Computed values

* ScHf5Si4 (P4/m): r2SCAN meta-GGA cell parameter a 7.009 angstrom, length of lattice vector c 3.681 angstrom
* Cs2TaBr2Cl2I2 (Fmmm): r2SCAN-L enthalpy of mixing ΔH_mix from the I4/mmm end members Cs2TaCl4I2 and Cs2TaBr4I2 -1.368 meV atom⁻¹
* orthorhombic beryllium silicon nitride (Pna21), (100) face, 12.4 Å thick layer: BEEF-vdW electron affinity χ 3.51 eV
* triclinic Fe2Co3Pt3Ni4 (P-1): EAM (force field) isotropic shear modulus μ (Hill approximation) 52.41 GPa, E_VRH 144.0 GPa, maximum zone-centre phonon frequency ω_max of the modelled cell 290.5 cm-1, enthalpy of mixing ΔH_mix from the P-1 end members FePt3Ni2 and FeCo3Ni2 -47.74 meV atom⁻¹, Voigt-Reuss-Hill Poisson ratio ν_VRH 0.373, aggregate compressional wave velocity V_P 4.439 km s⁻¹
* tetragonal Nb2Rh (I4/mcm), (100) face, 9.3 Å thick layer: r2SCAN+SOC surface energy 2.51 J m-2
* orthorhombic ordered Mg0.25Cd0.75Te (Pmm2), Ga_{Cd} defect (site 1 of 2), on 1 of 12 sublattice sites: DD-r2SCANH (remark: doubtful) total spin moment m_s of the cell 1 Bohr magnetons
* HfCo6Zn5, (010)-oriented film, thickness ≈ 12 Å, indexed as {110} in the underlying cubic cell, Hg substituted for the outermost Zn: HISS (remark: doubtful) work function 4.54 eV
* tetragonal rubidium trichloromanganate (P4/mbm): r2SCAN meta-GGA (remark: not the ground state) ΔE_f -1.90 eV/atom [expt.: RbMnCl3 (hexagonal, hexagonal BaTiO3 type, P63/mmc): formation enthalpy = -224.7 kcal/mol (298 K, solution calorimetry)]
* MgAgAs-type TiPtGe: AM05 calculated largest spacing between adjacent energy levels near the Fermi level 0.856 eV, calculated electronic gap between occupied and empty levels 0.856 eV
* rhombohedral BeHg6Te7 (R3): HSE06 hybrid DFT calculated largest spacing between adjacent energy levels near the Fermi level 0.418 eV, calculated electronic gap between occupied and empty levels 0.418 eV
* orthorhombic BaPtAl2 (Cmcm), V_{Ba}× defect, 32-site supercell, all Δμ = 0 relative to the elemental phases: MACE-MPA-0 (machine-learned potential) energy of formation 2.10 eV
* hexagonal HNiOCl (P63mc): HSE06 hybrid DFT largest local magnetic moment (spin contribution) 1.727 Bohr magnetons
* rhombohedral Co4NiCu2 (R-3m), (11-20) face, 6.2 Å thick layer: PET-OMat-S (machine-learned potential) surface energy 2.26 J m-2
* rhombohedral Ga4AlAs4Sb (R3m), (11-20) face, 8.1 Å thick layer: HSE06 hybrid DFT surface energy 0.60 J m-2
* ScAuGa (P63/mmc), (11-20) surface, 4.4 Å film: r2SCAN meta-GGA surface energy 1.41 J m-2
* rhombohedral MgSc2Au4In (R-3m), (11-20) face, 7.0 Å thick layer: HSE06 hybrid DFT calculated E_g 0.00 eV
* monoclinic ordered Co3Al1.5Ga2.5 (Pm): r2SCAN meta-GGA ΔE_f -0.27 eV/atom
* orthorhombic Al3B2As5 (Imm2), (100) face, 7.4 Å thick layer: HSE06 hybrid DFT electron affinity χ 4.54 eV
* Ca2SCl2 (R-3m), sheet, 1 layer: DFT-LDA E_vac − E_VBM 7.38 eV
* tetragonal Ba2AgSbO6 (I4/m), V_{Sb}× defect, 50-atom host supercell: HSE06 hybrid DFT mean radial shift ⟨Δr⟩ of the defect's first neighbours (negative if inward) 0.284 angstrom, max. displacement of host atoms 0.737 angstrom
* Pd2P (Fm-3m), (311) surface, 8.5 Å film: HSE06 hybrid DFT D(E) averaged from about 0.2 eV below to about 0.2 eV above E_F 0.456 states/eV per atom
* cubic NbIrNi4 (F-43m), V_{Nb}× defect, 24-site supercell, all Δμ = 0 relative to the elemental phases: AM05 (remark: doubtful: it includes the strain energy of another functional's geometry) energy of formation 5.64 eV
* Ru12Al2Ga (I4/m): HSE06 hybrid DFT (remark: doubtful: it includes the strain energy of another functional's geometry) ΔE_f -0.07 eV/atom
* cubic InCr4NiSe8 (F-43m), In_{i}× defect, 28-site supercell, all Δμ = 0 relative to the elemental phases: r2SCAN meta-GGA (remark: doubtful) energy of formation 0.91 eV